Formula & System & Functional & Remark & Result \\
\hline
a free-standing (001) film of 6 cation layers cut from monoclinic (P21/c) Hf0.5Zr0.5O2 & Hf and Zr in alternate planes, 2×1 cell, bare & one-shot HSE06 on r²SCAN+rVV10 orbitals and geometries & not checked against measurements; the k-mesh can miss a band edge & electron affinity (from the bulk band edge, face with the higher vacuum level) 3.50 eV; electron affinity (from the bulk band edge, face with the lower vacuum level) 3.02 eV \\
t-HfO2 (100) slab in vacuum (P42/nmc, 8 cation layers) & each surface loses 2 O per 37 Å² cell and gains 2 F per O lost, hkl referred to a 3.6 × 3.6 × 5.2 Å cell & one-shot HSE06 on r²SCAN+rVV10 orbitals and geometries & not checked against measurements; it may have no barrier to the lower form; only metastable; the k-mesh can miss a band edge & electron affinity (from the bulk band edge, mean of both faces) 4.34 eV \\
slab model of the monoclinic ZrO2 (001) surface (P21/c, free-standing, 6 cation layers) & each surface carrying 2 added H2O per 27 Å² & r²SCAN+rVV10 & not checked against measurements; sensitive to the arrangement of H; the k-mesh can miss a band edge & electron affinity (from the bulk band edge, mean of both faces) 2.25 eV \\
a free-standing (001) film of 4 cation layers cut from β (C2/m) Ga2O3 & indexed on a 12.2 × 3.0 × 5.8 Å cell, bare & one-shot HSE06 on r²SCAN+rVV10 orbitals and geometries & not checked against measurements; it may have no barrier to the lower form; only metastable; the k-mesh can miss a band edge & electron affinity (from the bulk band edge, face with the higher vacuum level) 6.21 eV; electron affinity (from the bulk band edge, face with the lower vacuum level) 4.79 eV \\